Calculated properties

r2SCAN meta-GGA predicts that Li3CrMnP2 in Pmm2 has a formation energy per atom of -0.62 eV per atom.
r2SCANh gives Ag2MnS2 in Cc, #9 a formation energy per atom of -0.55 eV per atom.
r2SCAN meta-GGA gives CaCuFe2O5 in Cmcm, #63 a formation energy per atom of -1.81 eV per atom.
r2SCAN meta-GGA gives U2Os3Si in P6_3/mmc, #194 a formation energy per atom of -0.42 eV per atom.
r2SCAN meta-GGA predicts that V2H in P42/nmc has a formation energy per atom of -0.14 eV per atom.
r2SCAN meta-GGA predicts that ScMnZn in P4_122, #91 has a formation energy per atom of -0.29 eV per atom.
Experiment gives PtI2 (phase not stated) a formation enthalpy of -17 kJ/mol (298.15 K). r2SCAN+D4 gives beta-PtI2 a formation energy per atom of -0.19 eV per atom.
r2SCAN+D4 predicts that P2NBr7 in Amm2, #38 has a formation energy per atom of -0.32 eV per atom.
optB86b-vdW predicts that Rh4SbTe7 in P3m1, #156 has a formation energy per atom of -0.35 eV per atom.
r2SCAN+rVV10 predicts that Ga(OH)3·H2O in Pc, #7 (treated as non-magnetic) has a formation energy per atom of -1.32 eV per atom.
r2SCAN+rVV10 predicts that TlVBr3 in P6_3/mmc, #194 has a formation energy per atom of -1.15 eV per atom.
DFT (PBE) gives AgInS2 in Cm, #8 a formation energy per atom of -0.33 eV per atom.
r2SCAN meta-GGA gives CsTiF4 in Cmmm a formation energy per atom of -3.45 eV per atom.
r2SCAN+rVV10 predicts that CsAuCl4 in C2/c, #15 has a formation energy per atom of -1.21 eV per atom.
r2SCAN meta-GGA predicts that BaPb2IF5 in P4/nmm, #129 has a formation energy per atom of -2.84 eV per atom.
DFT (PBE) gives Ni4Al4SnGe in P3m1, #156 a formation energy per atom of -0.47 eV per atom.